Compound; Space group; System; Method; Remark; Result
zinc-blende InP; F-43m; interstitial Ru, in the lowest form on its migration path; PBEsol; "a rival form or path lies close; the same calculation in r2SCAN missed its lab check"; "minimum principal component of the elastic dipole tensor for q = 0 (positive = expansive) 1.2 eV; P2 (q = 0), elastic dipole tensor eigenvalue with P1 ≤ P2 ≤ P3 (positive for expansion) 1.2 eV; largest principal value of the elastic dipole tensor in charge state 0 (positive for lattice expansion) 11.4 eV"
the reaction Ru(cymene)(chd)* → Ru(cyclo[C(CH(CH3)2)CHCHC(CH2)CHCH])(chd)* + H* on Ru(0001) precovered with 5.0 H per nm²; -; 1.59 nm² cell, chd: 1,3-cyclohexadiene, cymene: p-cymene; harmonic transition-state theory on RPBE//rev-vdW-DF2; "the search may have missed a lower arrangement of the layer; any barrier to entering the layer is left out; may be too fast, as any rise to the separated fragments isn't counted"; log10 of the unblocked reaction probability per gas-surface encounter at 300 °C (no blocking by the layer) -18.1
bilayer of a-Al2O3 on top of a-In3GaZn2O8; -; "O vacancy with added N (charge -1; 5.3 Å into the amorphous Al2O3 from the interface; nearest its centre are N at 0.0 Å, Al at 1.8 Å and Al at 1.9 Å) in a stack"; PBEsol on HSE06 geometries; "atoms' shifts narrowly missed their lab check; one small model of the interface"; "defect-induced initial-state O 1s core-level shift for one atom 3.1 Å from the defect center -0.29 eV; defect-induced initial-state O 1s core-level shift for one atom 3.3 Å from the defect center -0.36 eV; defect-induced initial-state Al 2p core-level shift for one atom 3.4 Å from the defect center -0.45 eV; defect-induced initial-state Al 2p core-level shift for one atom 3.6 Å from the defect center -0.40 eV"
Rh self-diffusion along the Σ7 (321)[-111] symmetric tilt grain boundary in fcc Rh; -; -; RPBE; the same calculation in r2SCAN missed its lab check; "total activation energy for diffusion along [-111] 1.45 eV; total activation energy for diffusion along [1-45] 1.73 eV; activation energy in the easiest direction minus the bulk value -1.99 eV"
organosilicate glass (SiCOH) with one methyl group to three Si (modelled as Si30C10O55H30); -; one CH4 molecule, at one cell's bottleneck, centred 1.53 Å from the nearest atom of the undisturbed glass, closest contact H to H 2.12 Å; PBE0-D3(BJ) on r²SCAN+rVV10 geometries; "not checked against measurements; the glass is a bond-switching model; a lower path may be missing"; "energy barrier for permeation from the gas phase to the highest saddle point on the most favourable path through the glass 0.71 eV; overall diffusion barrier along the optimal minimum-energy path (MEP) through the glass, referenced to the lowest-energy site 1.00 eV"
m-HfO2; -; Zr_Hf center, charge -1, spin 1/2, about C1 symmetry, nucleus: Hf with 7 O at 2.05 to 2.25 Å, 5.77 Å from the atom with the most spin; PBEsol on HSE06 geometries; -; local spin population from Voronoi analysis 0.009 electrons
amorphous Si3N4 with surface densities of 4.3 NH2 and 4.3 NH per nm²; -; "tricarbonyl(cycloheptatriene)molybdenum adsorbed on a full inhibitor layer of acetylacetone (enol) (bound by Hacac + NH2* → C5H7O2* + NH3; 3.4 per nm²), less one molecule per cell,, lateral cell area: 1.16 nm²"; r²SCAN+rVV10; "not checked against measurements; one patch of a glass that a learned potential made; the slab has a lower form"; adsorption energy for molecular (undissociated) adsorption, negative if favorable -0.80 eV
NaCl-type LuTe; -; r2SCAN lattice parameters and atomic positions; LAK + Boltzmann transport with a constant mean free path; "not checked against measurements; without dispersion, so weakly bound layers or chains may lie too far apart; the lattice has imaginary phonons at 295 K in one or more functionals"; "orbital MR (B ⊥ I, Bλ = 100 T nm, three-axis average) 0.80 %; orbital MR (B ⊥ I, Bλ = 1000 T nm, three-axis average) 14 %; ordinary (orbital) longitudinal magnetoresistance averaged over three axes at a field–mean-free-path product of 100 T nm 0.47 %; ordinary (orbital) longitudinal magnetoresistance averaged over three axes at a field–mean-free-path product of 1000 T nm 3.4 %"
Al0.5Ga0.5N grown pseudomorphically on GaN(0001); -; mean line of the regular N atoms inside the Al0.5Ga0.5N in a stack; PBEsol ΔSCF on HSE06 geometries; "one small model of the interface; the alloy is an ordered stand-in; includes this model's interface dipole"; E_VBM(GaN) − ECL(N 1s), calibrated to one measured line 396.04 eV
gas-phase reaction HfCl4(NHMe2) → HfCl4 + HNMe2; -; -; a collision-limit estimate on r²SCAN-D4//PBE0-D3(BJ); not checked against measurements; "log10(k∞,max/s⁻¹) at 200 °C 7.1; log10(k∞,max/s⁻¹) at 300 °C 9.0; log10(k∞,max/s⁻¹) at 400 °C 10.4"
regular Si-O bond near the interface of Al2O3 on Si(001); -; 0.0 Å into the Si from interface 1, the upper (001) face of Si against Al2O3, total charge 0, reaction: Si-O + H2 → Si-H + H-O; RPBE + transition-state theory with a kT/h prefactor; "one path at one site in one model; not checked against measurements"; "log10 of the ZPE-corrected forward rate constant in s⁻¹ at 125 °C -16.5; log10 of the ZPE-corrected forward rate constant in s⁻¹ at 400 °C -4.3; decadic logarithm of the ZPVE-corrected rate constant of the reverse reaction in s⁻¹ at 125 °C 8.9; decadic logarithm of the ZPVE-corrected rate constant of the reverse reaction in s⁻¹ at 400 °C 10.8"
amorphous Ta2O5 with 4.7 OH per nm²; -; reaction O-H* + MoO2Br2 → O-MoO2Br* + HBr, 1.27 nm² cell; r²SCAN+rVV10; "this method missed its lab check on barriers; a lower path may exist; one patch of a glass that a learned potential made; the slab has a lower form"; ETS − E(separated reactants) -1.00 eV